CoAgAl4(11-20) (R-3m, no. 166) (film 6.2 angstroms in thickness) was studied in AM05, where its near-Fermi-level density of states (DOS, window half-width ≈ 0.2 eV) equals 0.605 states/eV per atom.
The (010) surface of Fe2Ni (Immm) (5.1 Å film) was studied in PBEsol, where its near-Fermi-level density of states (DOS, window half-width ≈ 0.2 eV) equals 1.174 states/eV per atom, its spin polarization near E_F equals -65.54 % and its largest on-site spin moment equals 2.830 μ_B.
Within PBEsol, a thin (010)-oriented layer of FeSb2 (approx. thickness 13 Å, Sn instead of the outermost Sb) (remark: doubtful) is found to have a near-Fermi-level density of states (DOS, window half-width ≈ 0.2 eV) of 0.622 states/eV per atom, a spin polarization near E_F of -25.20 % and a largest on-site spin moment of 1.474 μ_B.
Within PBEsol, SrNi2Ge2(101) (I4/mmm, no. 139) (film 11.5 angstroms in thickness) is found to have a near-Fermi-level density of states (DOS, window half-width ≈ 0.2 eV) of 0.663 states/eV per atom.
Within r2SCAN, orthorhombic MoB is found to have a near-Fermi-level density of states (DOS, window half-width ≈ 0.2 eV) of 0.424 states/eV per atom and an average v_F of 6.075 10⁵ m/s.
An isolated sheet of AlSb (R-3m, no. 166) (layer count 3) was studied in PBE+D3(BJ), where its near-Fermi-level density of states (DOS, window half-width ≈ 0.2 eV) equals 0.433 states/eV per atom.
Within PBEsol, BaNiS2(100) (P4/nmm, no. 129) (film 10.8 angstroms in thickness) is found to have a near-Fermi-level density of states (DOS, window half-width ≈ 0.2 eV) of 0.545 states/eV per atom.
Within PBE, CrAu4(110) (I4/m, no. 87) (film 9.2 angstroms in thickness) is found to have a near-Fermi-level density of states (DOS, window half-width ≈ 0.2 eV) of 0.483 states/eV per atom and a spin polarization near E_F of 37.62 %.
The (100) surface of NbMo (P2/m) (9.3 Å film) was studied in PBEsol, where its near-Fermi-level density of states (DOS, window half-width ≈ 0.2 eV) equals 0.684 states/eV per atom.
Within PBE, a (110) film of NiAl (about 8 Å thick, with Fe for the outermost Al) is found to have a near-Fermi-level density of states (DOS, window half-width ≈ 0.2 eV) of 0.871 states/eV per atom, a spin polarization near E_F of -43.57 % and a largest on-site spin moment of 3.019 μ_B.
Within r2SCAN, hexagonal close-packed Re is found to have a near-Fermi-level density of states (DOS, window half-width ≈ 0.2 eV) of 0.761 states/eV per atom.
Within LDA, CdAl5(001) (P2/m, no. 10) (film 7.2 angstroms in thickness) is found to have a near-Fermi-level density of states (DOS, window half-width ≈ 0.2 eV) of 0.464 states/eV per atom.
Within PBEsol, Li5Bi(10-10) (R32, no. 155) (film 9.1 angstroms in thickness) is found to have a near-Fermi-level density of states (DOS, window half-width ≈ 0.2 eV) of 0.357 states/eV per atom.
NiCu4Al5 (Cm, no. 8) was studied in PBE, where its near-Fermi-level density of states (DOS, window half-width ≈ 0.2 eV) equals 0.241 states/eV per atom.
TiTaCN(11-20) (R3m, no. 160) (film 6.1 angstroms in thickness) was studied in r2SCAN, where its near-Fermi-level density of states (DOS, window half-width ≈ 0.2 eV) equals 0.417 states/eV per atom.
Within RPBE, MgPb(001) (C2/m, no. 12) (film 21.4 angstroms in thickness) is found to have a near-Fermi-level density of states (DOS, window half-width ≈ 0.2 eV) of 0.433 states/eV per atom.